Calculated properties

polar tetragonal (P4mm) BaTiO3(001) slab between the (001) faces of two short-circuited platinum electrodes, film thickness 25 cation layers, ending in BaO, Pt (fcc) electrodes matched to the film's in-plane lattice, ideal abrupt monodomain model
functional: r²SCAN+rVV10
remark: not checked against measurements
fraction of the bulk out-of-plane polarization retained at the center of the film: 109 %

a shorted capacitor of polar (Pca21) ZrO2 (001) between W(110) electrodes, 8 cation planes thick, bcc W strained to fit the film, abrupt single-domain model, polarization counted from cubic fluorite, with 1/2 O removed and 1/2 F added for each outermost cation at its top interface, polarized toward the top interface
functional: r²SCAN+rVV10
remark: not checked against measurements
fraction of the bulk out-of-plane polarization retained at the center of the film: 98 %

MFM capacitor at V = 0 (film: Pca21 ZrO2 (001), both electrodes: Mo (110)), 8 cation planes thick, bcc Mo strained to fit the film, abrupt single-domain model, polarization counted from cubic fluorite, with 1 O removed for each outermost cation at its top interface, polarized toward the top interface
functional: r²SCAN+rVV10
remark: not checked against measurements
fraction of the bulk out-of-plane polarization retained at the center of the film: 78 %

polar tetragonal (P4mm) PbTiO3(001) slab between the (001) faces of two short-circuited platinum electrodes, N = 17 cation planes, TiO2-terminated, fcc Pt with the film's in-plane lattice constant, sharp-interface single-domain model, Al on all terminal cation sites of the top interface, P oriented from the bottom interface toward the top
functional: r²SCAN+rVV10
remark: not checked against measurements; carriers spilled into the film in r2SCAN+rVV10, so barriers and fields reflect a pinned band edge, not the interface
fraction of the bulk out-of-plane polarization retained at the center of the film: 86 %